Dy5Ga3 (I4/mcm) by r2SCAN meta-GGA → density of states at the Fermi level 0.72 per eV per atom